{"formula": "Si/C co-substituted wurtzite Al0.75Sc0.25N (2.08% of cation sites Si, 2.08% of anion sites C)", "case": "fully relaxed Al35Sc12SiCN47 supercell, one special quasi-random structure", "xc": "r²SCAN+rVV10", "effective coordination number (ECN) of Al": 4.0, "average bond distance of Al to its bonded neighbors [angstrom]": 1.904, "effective coordination number (ECN) of Sc": 4.0, "average bond distance of Sc to its bonded neighbors [angstrom]": 2.074, "effective coordination number (ECN) of Si": 4.0, "average bond distance of Si to its bonded neighbors [angstrom]": 1.808}
{"formula": "the reaction SiSiSi* → Si2* + Si* on Ru(10-15)", "xc": "r²SCAN+rVV10//rev-vdW-DF2", "remark": "the same calculation in rev-vdW-DF2 missed its lab check; an adsorbate's atoms are at most weakly bonded to each other; the barrier may be too low, as DFT didn't follow the whole path", "barrier height from the adsorbed reactant to the transition state [eV]": 1.05}
{"formula": "reaction SnF(NH2)(g) + e⁻ → SnF⁺(g) + NH2(g) + 2e⁻", "xc": "B2GP-PLYP-D3(BJ)//ωB97X-D3(BJ)", "remark": "not checked against measurements", "thermodynamic threshold energy at 0 K [eV]": 10.55}
{"formula": "gaseous ZrCl(NMe2)⁻", "case": "anion of: chloro(dimethylamido)zirconium", "xc": "ωB97M-V//ωB97X-D3(BJ)", "2S+1 (ground state)": 2}
{"formula": "the reaction CH2C(OH)CHCO* → CH2C(O)CHCO* + H* on Rh(111)", "xc": "rev-vdW-DF2", "d_TS(O-H), breaking bond [angstrom]": 1.41, "ν_imag of the transition state (magnitude, slab frozen) [cm-1]": 941, "net charge on the adsorbate at the saddle point (Bader partitioning) [e]": -0.62, "change in forward activation energy on including zero-point energy [eV]": -0.20}
{"formula": "a-InGaZnO4 cooled at a rate of 270 × 10¹² K/s", "case": "O atom (bonded to 1 In, 1 Ga and 1 Zn; 1.46 Å from the defect) at interstitial H (charge +1; as a hydroxyl; nearest metals Zn at 2.4 Å, Zn at 2.5 Å, Zn at 2.6 Å, Ga at 2.6 Å and In at 2.6 Å)", "xc": "DFT-r2SCAN", "remark": "not checked against measurements; a learned potential made the glass; without the cell's charged background, about 0.2 eV higher per unit of positive charge; with the core hole its sign may differ", "initial-state O 1s binding energy relative to the average for oxygen in the defect-free film [eV]": -0.11, "O 1s BE shift (initial state only, same atom, defective minus pristine) [eV]": 0.41}
{"formula": "layered hexagonal phase of GaN containing calcium at 16.7% and tantalum at 8.33% of the cation sites, constrained to stay flat", "case": "fully relaxed Ga36Ca8Ta4N48 supercell, one special quasi-random structure", "xc": "DFT (LDA)", "remark": "not checked against measurements", "a-axis lattice parameter [angstrom]": 3.438, "c-axis lattice parameter [angstrom]": 4.566}
{"formula": "diamond-cubic Ge", "sg": "Fd-3m", "case": "Li migration by the interstitial mechanism, path: the lowest for long-range travel, charge +1", "xc": "DFT-r2SCAN", "E_m [eV]": 0.47}
{"formula": "the reaction SiClCH3* → CH3* + SiCl* on Co/Si-terminated CoSi(100)", "xc": "RPBE//rev-vdW-DF2", "remark": "not checked against measurements", "ΔE_r (each adsorbed species calculated separately) [eV]": 0.41}
{"formula": "the gas-phase dissociative electron attachment e⁻ + LaCl3(NCMe) → LaCl2(NCMe)⁻ + Cl", "case": "NCMe: acetonitrile", "xc": "B2GP-PLYP-D3(BJ)//ωB97X-D3(BJ)", "remark": "not checked against measurements", "thermodynamic threshold energy at 0 K [eV]": 3.29}
{"formula": "AlMe2(OiPr) adsorbed on α-cristobalite SiO2(101) with 2.4 OSiMe3 and 2.4 OH per nm²", "case": "molecular adsorption, coverage 0.61 nm⁻²", "xc": "r²SCAN+rVV10", "remark": "distant slab atoms move, so it may depend on the cell's size; one of several forms of this termination", "closest bonding distance of adsorbate Al to surface O [angstrom]": 2.01, "largest Δr(Al–O) upon adsorption [angstrom]": 0.023, "largest Δr(Al–C) upon adsorption [angstrom]": 0.022}
{"formula": "H2 adsorbed on Si-terminated tetragonal MoSi2(112) precovered with 12.1 Si per nm²", "case": "1.24 nm² cell", "xc": "rev-vdW-DF2", "remark": "this method missed its lab check on clean surfaces", "adsorption energy E_ads (negative = bound) [eV]": -0.07, "adsorption energy relative to that on the clean surface (positive = destabilized) [eV]": -0.01}
{"formula": "interstitial Mo in a-SiOₓ with stoichiometry parameter x = 1.5", "case": "E_F at midgap", "xc": "DFT-r2SCAN", "remark": "not checked against measurements; the glass is a bond-switching model; no lower charge was tried", "stable charge state q [e]": 0.00}
{"formula": "bare Mo(110) versus 4H-SiC(0001), with one OH on each top Si atom", "case": "initial uptake of MoCl5 with no inhibitor, partial pressure of the precursor: 10 Pa", "xc": "transition-state theory on r²SCAN+rVV10 (no better than guessing on published processes)", "remark": "this method missed its lab check on sticking probabilities; first steps on ideal surfaces, not a film's selectivity; this approach missed its lab check on selectivity; uptake on Mo(110) may be too high; uptake on hydroxylated SiC may be too high", "log₁₀(r(Mo(110))/r(hydroxylated SiC)), T = 250 °C": 8.4, "log₁₀(r(Mo(110))/r(hydroxylated SiC)), T = 400 °C": 7.9, "log₁₀(r(Mo(110))/r(hydroxylated SiC)), T = 550 °C": 7.6}
{"formula": "P on the Sc site at the Σ5 (310)[001] symmetric tilt grain boundary of L1_2 Al3Sc", "case": "0.95 solutes per nm² of boundary", "xc": "DFT-r2SCAN", "minimum P-Al distance [angstrom]": 2.40, "minimum P-Sc distance [angstrom]": 2.62, "segregation-induced normal expansion of the grain boundary, relative to the undecorated boundary [angstrom]": 0.03}
{"formula": "NiSi2", "sg": "Fm-3m", "case": "Zn on Ni's site", "xc": "DFT-PBEsol", "remark": "not checked against measurements", "hydrostatic strain-induced shift in formation energy at ΔV/V = -1.5% [meV]": 162, "hydrostatic strain-induced shift in formation energy at ΔV/V = +1.5% [meV]": -160, "formation energy shift under -2% in-plane biaxial strain on (001) [meV]": 58, "formation energy shift under +2% in-plane biaxial strain on (001) [meV]": -124, "formation energy relative to the unstrained crystal at -1% strain under [100] uniaxial stress [meV]": 15, "formation energy relative to the unstrained crystal at +1% strain under [100] uniaxial stress [meV]": -25}